Computed values

tetragonal ZnGeO2 (#129); rVV10; lowest optical phonon at the zone centre (negative if imaginary): -131.8 cm⁻¹